Calculated properties

## tetragonal SmNb17O44 [I-4, no. 82]
DFT-r2SCAN results
remark: without LO-TO splitting
highest zone-center phonon frequency: 1001 cm⁻¹

## gamma-germanium(II) selenide [P6_3mc, no. 186]
rev-vdW-DF2 results
formation energy: -0.2 eV per atom
measured: GeSe (Pnma): formation enthalpy -50.3 kJ/mol (298.15 K)